First-principles data

The (110) surface of CaMgY2 [P4/mmm] (5.3 Å film) was studied in WC (remark: doubtful: it includes the strain energy of another functional's geometry), where its surface energy equals 0.9 J/m².
Within BEEF-vdW, the (100) surface of InGa3Al2P6 [C2, #5] (t_film = 5.9 Å) (remark: doubtful: it includes the strain energy of another functional's geometry) is found to have a surface energy of 0.9 J/m².
Within WC, the (010) surface of HgZn2SSe2 [Cm] (8.0 Å film) is found to have a surface energy of 0.4 J/m².
The (11-20) surface of CeTi2O6 [P-31m] (10.1 Å film) was studied in GGA-PBEsol, where its surface energy equals 1.0 J/m².
The (10-10) surface of TaW4Mo [P-3m1, #164] (t_film = 11.7 Å) was studied in r²SCAN+D3(BJ)-ATM+SOC, where its surface energy equals 4.0 J/m².
The (11-20) surface of Zr4SnC2Sb [P-6m2] (6.7 Å film) was studied in PET-OMat-S (machine-learned potential), where its surface energy equals 1.7 J/m².
Within HSEsol, the (110) surface of ZrTiO4 [I41md] (4.7 Å film) (remark: doubtful: it includes the strain energy of another functional's geometry) is found to have a surface energy of 1.0 J/m².
The (11-20) surface of CsKZn2As2 [P-3m1] (4.2 Å film) was studied in HSE12 (remark: doubtful: it includes the strain energy of another functional's geometry), where its surface energy equals 0.3 J/m².